{"formula": "non-crystalline InGaZnO4", "case": "In atom (with a share of the trapped electrons; neighbours O at 2.19, 2.20, 2.23, 2.24 and 2.28 Å; nearest metal Ga at 2.95 Å; 1.85 Å from the defect) at an O vacancy (charge 0; the missing O was bonded to 3 In and 1 Ga; nearest metals Ga at 1.4 Å, In at 1.9 Å, In at 2.2 Å, In at 2.6 Å and Ga at 3.4 Å)", "xc": "r2SCAN", "remark": "not checked against measurements; a learned potential made the glass; with the core hole its sign may differ", "initial-state In 1s binding-energy shift (relative to its element's mean in the defect-free film) [eV]": 0.31, "initial-state In 1s binding-energy shift (relative to the same atom without the defect) [eV]": 0.43}
{"formula": "h-BN", "sg": "P63/mmc", "case": "interstitial Cr", "xc": "HSE06", "remark": "a lower state may be missing; this method missed its lab check", "highest stable charge [e]": 2, "lowest stable charge [e]": -1}
{"formula": "amorphous In-Ga-Zn oxide (In:Ga:Zn = 5:1:3)", "case": "In atom (bonded to 5 O; 3.27 Å from the defect) at interstitial H (charge -1; as H on metal; nearest metals Zn at 1.7 Å, In at 1.7 Å, Zn at 2.5 Å, In at 3.1 Å and In at 3.3 Å)", "xc": "HSE06 on r2SCAN geometries", "remark": "such values missed their lab check, which had only other elements; a learned potential made the glass; usually not the lowest form at this charge", "quadrupole coupling C_Q of ¹¹⁵In [MHz]": 155}
{"formula": "amorphous TiO2 surface with an OH density of 4.1 nm⁻²", "case": "reaction [C4H12NSi]* + Ru(tmm)(CO)3 → [C4H12NSi]Ru(tmm)(CO)2* + CO (Ru(tmm)(CO)3 = tricarbonyl(trimethylenemethane)ruthenium) at a full inhibitor layer of bis(dimethylamino)dimethylsilane (bound by SiMe2(NMe2)2 + H* → SiC4H12N* + C2H7N; 2.0 per nm²), 10 Pa gas pressure, 1.46 nm² cell", "xc": "transition-state theory on r2SCAN+rVV10", "remark": "not checked against measurements; an unconfirmed saddle; one patch of a glass that a learned potential made; with estimated vibrations", "log10 of the net rate per site in s⁻¹, ignoring competing reactions (150 °C)": -16.9, "log10 of the net rate per site in s⁻¹, ignoring competing reactions (250 °C)": -13.9, "log10 of the net rate per site in s⁻¹, ignoring competing reactions (350 °C)": -11.8}
{"formula": "the aqueous conversion of [Cu(NH3)(H2O)4]²⁺ (square pyramidal, doublet) to [Cu(NH3)(H2O)5]²⁺ (octahedral, doublet)", "case": "balanced by liquid water", "xc": "PBE0-D3(BJ)/SMD//B3LYP-D4 with no outer waters", "remark": "not checked against measurements", "standard Gibbs energy change at 25 °C [kJ/mol]": -1.1}
{"formula": "Pt(PF3)2(ads) → Pt(PF3)(ads) + PF3(ads) on PtSi(011) with Si termination, axes b < a < c", "xc": "RPBE//rev-vdW-DF2", "activation barrier from the adsorbed reactant [eV]": 0.93}
{"formula": "SiCl2F_ads → SiClF_ads + Cl_ads on silicon-terminated TaSi2(10-12)", "xc": "optB88-vdW//rev-vdW-DF2", "remark": "not checked against measurements", "reaction energy (each species adsorbed separately) [eV]": -0.13}
{"formula": "the gas-phase dissociative ionization e⁻ + RhH(CO)3 → RhH(CO)2⁺ + CO + 2 e⁻", "xc": "CCSD(T)//ωB97X-D3(BJ)", "remark": "not checked against measurements", "thermochemical threshold energy at 0 K [eV]": 9.54}